Calculated properties

Calculations on the gas-phase dissociative ionization e⁻ + Al(NEt2)3 → Al(NEt2)2 + NEt2⁺ (rearranged) + 2 e⁻ with ωB97M-V//ωB97X-D3(BJ) (remark: not checked against measurements) yield a 0 K thermochemical limit for the reaction of 9.18 eV.
With r2SCAN-D4//ωB97X-D3(BJ), we obtain for the gas-phase dissociative electron attachment e⁻ + Co(CO)(NO)(PH3) → Co(NO)(PH3)⁻ + CO (remark: not checked against measurements) a 0 K thermochemical limit for the reaction of 1.33 eV.